reduced-density amorphous InGaZnO$_{4}$ (ρ = 4.75 g cm⁻³), O atom (bonded to 1 In, 1 Ga and 1 Zn; 3.97 Å from the defect) at interstitial H (charge -1; as a hydroxyl; nearest metals Ga at 2.3 Å, Zn at 2.5 Å, Ga at 2.7 Å, Ga at 2.8 Å and Zn at 3.0 Å) by DFT (r2SCAN) (remark: not checked against measurements; a learned potential made the glass; it may ionize in a larger cell; metals trap two of the electrons, and in HSE06 such forms are almost never as stable as charge +1; includes a lasting rearrangement of the glass; without the cell's charged background, about 0.2 eV higher per unit of positive charge; with the core hole its sign may differ) => O 1s binding energy shift in the initial-state approximation, relative to the O mean in the pristine film -0.29 eV, initial-state chemical shift of the O 1s XPS binding energy from the same atom's defect-free value -0.48 eV